Calculated properties

compound & case & functional & d_NN(Bi–W) at q = 0 [Å] & off-center distance of the Bi dopant, charge state 0 [Å] & d_NN(Bi–W) at q = -1 [Å] & off-center distance of the Bi dopant, charge state -1 [Å] \\
\hline
2H-WS₂ & Bi substitutional on S & DD-RSH-CAM & 2.83 & 0.52 & 2.79 & 0.44 \\